Cs₂CdPbO₄ (cesium cadmium lead oxide) (P2/m) was studied in DFT (PBEsol), where its formation energy equals -1.15 eV/atom.
Within SOGGA, Y₂Ta₃NbGe₄ (yttrium tantalum niobium germanide) (C222) (remark: doubtful: it includes the strain energy of another functional's geometry) is found to have a formation energy of -0.62 eV/atom.
the Ti-Pt-Pd-Ga compound Ti₂PtPdGa₂ (P6̄m2) was studied in HSE06 hybrid DFT (remark: doubtful: it includes the strain energy of another functional's geometry), where its formation energy equals -0.85 eV/atom.
Co2AuSn4 (R-3m) was studied in SCAN+rVV10 (remark: doubtful: it includes the strain energy of another functional's geometry), where its formation energy equals -0.09 eV/atom.
HgCd₃SeS₃ (Amm2) was studied in MS2, where its formation energy equals -0.49 eV/atom.
Within DFT (PBEsol), BaNi2P3 (P21/c) is found to have a formation energy of -0.74 eV/atom.
Zn₂SrK₂Se₃S (Cm) was studied in DFT (PBEsol), where its formation energy equals -1.18 eV/atom.
the Ba-Y-Bi compound BaYBi (I4/mmm) was studied in DFT-LDA (remark: doubtful: it includes the strain energy of another functional's geometry), where its formation energy equals -0.78 eV/atom.
Within DFT-LDA, Sn₄S₆SeTe (R3m) (remark: doubtful: it includes the strain energy of another functional's geometry) is found to have a formation energy of -0.50 eV/atom.
BaAu4Bi (F-43m) was studied in r2SCAN+D3(BJ)-ATM, where its formation energy equals -0.41 eV/atom.
Ti₄SnBiN₂ (titanium tin bismuth nitride) (P6̄m2) was studied in DFT (PBEsol), where its formation energy equals -1.12 eV/atom.
ZrSn4S10 (C2/m) was studied in r2SCAN+D3(BJ), where its formation energy equals -0.83 eV/atom.